Calculated properties

crystal  symmetry  system  method  remark  result
gas-phase reaction SeMe2 + NH3 → SeMe(NH2) + CH4  -  -  ωB97M-V//PBE0-D3(BJ)  not checked against measurements  reaction enthalpy at 298 K 29.2 kJ/mol; Gibbs energy of reaction at 298 K and 1 bar 31 kJ/mol; Gibbs energy of reaction at 500 K and 1 bar 32 kJ/mol; Gibbs energy of reaction at 700 K and 1 bar 33 kJ/mol
the gas-phase dissociation NiCl2(NH3) → NiCl(NH3) + Cl  -  -  r2SCAN-D4//ωB97X-D3(BJ)  not checked against measurements  bond dissociation energy at 0 K 3.58 eV
silicon (Si)  -  vacancy–fluorine defect pair (V<sub>Si</sub>–F<sub>i</sub>), charge +1, atom: F with 1 Si at 1.66 Å, part of the defect  r2SCAN ΔSCF  such values missed their lab check, which had only other elements; one k-point can split like atoms by about 0.3 eV  core-level F 1s binding-energy shift (relative to interstitial F at charge +1) -2.19 eV; initial-state part of the F 1s shift (relative to interstitial F at charge +1) -2.01 eV; final-state (screening) part of the F 1s shift (relative to interstitial F at charge +1) -0.18 eV
single gallium solute atom on a substitutional site 4.2 Å below the (0001) surface of ruthenium  -  -  rev-vdW-DF2  this method missed its lab check on pure metals  substitution energy (Ga taken from gaseous GaH3 minus 3/2 H2, Ru returned to solid Ru) -1.48 eV
water interstitial (H2O or 2 OH) in amorphous In-Ga-Zn oxide of atomic ratio In:Ga:Zn = 4:1:1  -  at a site beside a void where it rests at charge 0 as two hydroxyls, with O bonded to Zn at 2.08 Å, In at 2.26 Å, In at 2.26 Å, and O bonded to In at 2.09 Å, In at 2.17 Å  hybrid DFT (HSE06)  a learned potential made the glass; not checked against measurements, and a related check on crystals missed; one site in one model  energy as two hydroxyls less that as the whole molecule -0.44 eV
the aqueous cleavage of the Si-O bond of Si(OSiH3)F2-OSiH3 (a cluster model of SiO2) by HF  -  1 further explicit water, etchant at 1 mol/L, associative path  LC-ωPBE-D3(BJ)/SMD//B3LYP-D4  this method missed its lab check  Gibbs energy barrier at 25 °C (largest rise from the reactants or any minimum reached first) 53.6 kJ/mol; log10 of the Eyring rate per bond in s⁻¹ (25 °C, 1 mol/L of etchant) 3.4
O-centered Al₂O dangling bond near the monolayer MoS<sub>2</sub>–amorphous Al<sub>2</sub>O<sub>3</sub> interface after H addition  -  1.2 Å into the amorphous Al2O3 from interface 1  r2SCAN+rVV10  one site in one model; shallow levels aren't counted; a lower structure may be missing  stable charge across the gap of monolayer MoS2 0.00 e
gas-phase reaction HfCl4 + Si(OH)(OSiH3)3 → Hf(OH)Cl3 + SiCl(OSiH3)3  -  second reactant: a molecular model of a lone silanol; surface modeled: silica  transition-state theory with Eckart tunneling on PBE0-D3(BJ)//ωB97X-D3(BJ)  not checked against measurements; another of the model's groups binds in the highest saddle, which may lie too low; overstated, as the saddle lies below the reactants  log10 of the rate constant in cm³ molecule⁻¹ s⁻¹ (100 °C, high-pressure limit) -20.1; log10 of the rate constant in cm³ molecule⁻¹ s⁻¹ (200 °C, high-pressure limit) -19.5; log10 of the rate constant in cm³ molecule⁻¹ s⁻¹ (300 °C, high-pressure limit) -19.0; log10 of the rate constant in cm³ molecule⁻¹ s⁻¹ (400 °C, high-pressure limit) -18.7
polar orthorhombic (Pca21) Hf0.5Zr0.5O2 with Sc on 6.25% of the cation sites and F on 3.12% of the anion sites  -  stress-free, one quasi-random Hf15Zr15Sc2O62F2 cell, uniform polarization reversal with the polar and spacer layers swapping roles  r2SCAN+rVV10  another path to the same state is lower  volume per cation site (at the transition state) 35.63 Å³; calculated band gap (at the transition state) 5.07 eV
a-Si<sub>3</sub>N<sub>4</sub> with 4.3 NH<sub>2</sub>/nm² and 4.3 NH/nm²  -  reaction [C6H5S]* + Mo(CO)6 → [C6H5S]Mo(CO)5* + CO at a full inhibitor layer of benzenethiol (bound by PhSH + NH2* → C6H5S* + NH3; 3.4 per nm²), less one molecule per cell,, 1.16 nm² cell  optB88-vdW//r2SCAN+rVV10  not checked against measurements; its edge-sharing tetrahedra may be unusually reactive; one patch of a glass that a learned potential made; the slab has a lower form  reaction energy (from the separated reactants to the adsorbed products) 1.21 eV; reaction energy (from the separated reactants to the separated products) 1.21 eV
4H-silicon carbide  -  oxygen–oxygen defect pair (O<sub>C</sub>–O<sub>i</sub>), 4H polytype, charge +2, on the C site with 4 Si at 1.88 to 1.90 Å, atom: Si with 2 O at 1.60 to 1.83 Å and 2 C at 1.80 Å, 1.6 Å from the defect  DFT (r2SCAN)  -  Bader charge of Si (ground state) 2.91 e; change in the Bader charge of Si (from the perfect crystal) 0.18 e
fluorite calcium fluoride  -  molybdenum on the calcium site  DFT (r2SCAN)  this charge state isn't settled  distance from the Mo atom to its nearest neighbour, F (charge +1) 2.11 Å; displacement of the Mo atom from the lattice site (charge +1) 0.00 Å; distance from the Mo atom to its nearest neighbour, F (charge 0) 2.18 Å; displacement of the Mo atom from the lattice site (charge 0) 0.00 Å; distance from the Mo atom to its nearest neighbour, F (charge -1) 2.11 Å; displacement of the Mo atom from the lattice site (charge -1) 1.01 Å
α-quartz silica  P3<sub>2</sub>21  nitrogen–phosphorus defect pair (N<sub>O</sub>–P<sub>Si</sub>), charge +1, spin 1/2, about C1 symmetry, nucleus: O with 2 Si at 1.60 to 1.62 Å, 2.7 Å from the atom with the most spin  r2SCAN on HSE06 geometries  in a test radical the isotropic part was over 25% off the all-electron value  isotropic ¹⁷O hyperfine coupling a -2.28 MHz; axial ¹⁷O hyperfine coupling b (A∥ = a + 2b) -3.45 MHz
adsorbed HCN on Ni/Si-terminated NiSi(111)  -  -  detailed balance with unit sticking on optB88-vdW//rev-vdW-DF2  the same calculation in rev-vdW-DF2 missed its lab check on binding energies  log10 of the desorption rate constant in s⁻¹ (200 °C) -3.9; log10 of the desorption rate constant in s⁻¹ (300 °C) -0.1; log10 of the desorption rate constant in s⁻¹ (400 °C) 2.5
amorphous Al<sub>2</sub>O<sub>3</sub> with 7.2 OH/nm²  -  tricarbonyl(trimethylenemethane)ruthenium adsorbed on a full inhibitor layer of bis(dimethylamino)dimethylsilane (bound by SiMe2(NMe2)2 + H* → SiC4H12N* + C2H7N; 1.8 per nm²), less one molecule per cell,, 1.11 nm² cell  transition-state theory on ωB97M-V//r2SCAN+rVV10  not checked against measurements; one patch of a glass that a learned potential made; the slab has a lower form; with estimated vibrations  Arrhenius activation energy of molecular desorption (250 °C) 0.76 eV; log10 of the rate constant of molecular desorption in s⁻¹ (150 °C) 8.5; log10 of the rate constant of molecular desorption in s⁻¹ (250 °C) 10.2; log10 of the rate constant of molecular desorption in s⁻¹ (350 °C) 11.4
amorphous In-Zn oxide (In:Zn = 5:1)  -  Zn atom (bonded to 4 O; 3.63 Å from the defect) at an O vacancy (charge +2; the missing O was bonded to 4 In and 1 Zn; nearest metals Zn at 2.2 Å, In at 2.5 Å, In at 2.6 Å, In at 2.7 Å and In at 2.8 Å)  HSE06 on r2SCAN geometries  such values missed their lab check; a learned potential made the glass  quadrupole coupling C_Q of ⁶⁷Zn -18.9 MHz
amorphous In-Ga-Zn oxide (In:Ga:Zn = 5:1:6)  -  metal with a share of the trapped electrons at an O vacancy (charge 0)  LAK on r2SCAN geometries  such values missed their lab check; a learned potential made the glass; some sites may ionize in a larger cell; some sites include a lasting rearrangement of the glass  size of the quadrupole coupling C_Q of ⁷¹Ga (mean over 6 sites where that is Ga) 15.3 MHz; size of the quadrupole coupling C_Q of ⁷¹Ga (lowest of 6 sites where that is Ga) 9.6 MHz; size of the quadrupole coupling C_Q of ⁷¹Ga (highest of 6 sites where that is Ga) 23.1 MHz; scatter (1σ) of the size of the quadrupole coupling C_Q of ⁷¹Ga (over 6 sites where that is Ga) 4.6 MHz
bromine loss from adsorbed SiH<sub>2</sub>Br (SiH<sub>2</sub>Br* → SiH<sub>2</sub>* + Br*) on the Si/Ti-terminated C54-TiSi<sub>2</sub>(131) slab with bulk axes a < b < c  -  -  r2SCAN+rVV10//rev-vdW-DF2  not checked against measurements  reaction energy (each species adsorbed separately) -1.05 eV
wurtzite-type Al<sub>0.67</sub>Sc<sub>0.33</sub>N(0001) capacitor with Si-terminated NiSi<sub>2</sub>(111) electrodes at zero bias  -  8 cation planes thick, ordered alloy with zigzag chains of the rarer cation, fluorite-type NiSi2 strained to fit the film, abrupt single-domain model, polarized from bottom to top, with one N moved from the film's outermost layer into the electrode at the top interface, one per 83 Å², neutral cell  r2SCAN+rVV10  not checked against measurements  number of electrons that the defect gives the bottom electrode's own atoms (Bader) -0.11; number of electrons that the defect gives the top electrode's own atoms (Bader) -0.65; Bader charge of the moved N -2.18 e; depth of the moved N past the electrode's first metal plane 2.55 Å
hafnia (HfO<sub>2</sub>)  -  primary knock-on oxygen atom, monoclinic baddeleyite structure, axes a < b < c, β = 99°, bonded to 4 Hf, 192-atom cell at 0 K, kicked about 3° off the line of one of its bonds, towards that neighbour, 3° from pointing at a bonded neighbour, 53° from the c axis, on a line that passes 0.1 Å from the Hf atom 2.1 Å ahead, one trajectory after a recoil of 35.7 eV  r2SCAN molecular dynamics  the pseudopotentials are a few % off in the closest collision  distance of the struck atom from its site (at 27.86 fs) 2.10 Å; distance of the struck atom from its site (at 41.82 fs) 3.41 Å; distance of the struck atom from its site (at 62.64 fs) 4.46 Å; distance of the struck atom from its site (at 93.02 fs) 4.27 Å; distance of the struck atom from its site (at 140.23 fs) 4.23 Å; distance of the struck atom from its site (at 207.71 fs) 4.37 Å
NiSbSe  P2<sub>1</sub>3  r2SCAN structure  LAK  -  ballistic conductance per area (across the (001) plane) 0.332 ×10¹⁵ S/m²; ballistic conductance per area (across the (110) plane) 0.305 ×10¹⁵ S/m²; ballistic conductance per area (across the (111) plane) 0.311 ×10¹⁵ S/m²
CH<sub>3</sub>CH<sub>2</sub>I/Ir(111) adsorption system  -  -  detailed balance with unit sticking on optB88-vdW//rev-vdW-DF2  the same calculation in rev-vdW-DF2 missed its lab check on binding energies  log10 of the desorption rate constant in s⁻¹ (200 °C) 4.8; log10 of the desorption rate constant in s⁻¹ (300 °C) 6.7; log10 of the desorption rate constant in s⁻¹ (400 °C) 8.1
aluminum interstitial in amorphous Si<sub>2</sub>N<sub>2</sub>O  -  mean over cells' lowest sites  DD-PBE0 on r2SCAN geometries  not checked against measurements; a learned potential made the glass; charge or spin leaves the guest in some cells; the guest binds to a flaw of the glass in some cells  transition level above valence band (+1/0) 3.47 eV
gas-phase reaction Mo(Me-amd)3 + H2 → MoH(Me-amd)2 + HMe-amd  -  Me-amd: N,N'-dimethylacetamidinato  transition-state theory on PBE0-D3(BJ)  not checked against measurements; oxidative addition wasn't searched  log10 of the rate per molecule in s⁻¹ under 100 Pa of the co-reactant (200 °C) -12.8; log10 of the rate per molecule in s⁻¹ under 100 Pa of the co-reactant (300 °C) -10.0; log10 of the rate per molecule in s⁻¹ under 100 Pa of the co-reactant (400 °C) -8.0